We ran r2SCAN+rVV10 with HSE06 band edges on Al incorporated on the Zn sublattice (AlZn) in MgZnSe<sub>2</sub> (P-4m2, tetragonal) (chemically ordered alloy) (remark: this method missed its lab check) and found that its maximum stable charge state is 1 e and its lowest stable charge state is 0.00 e.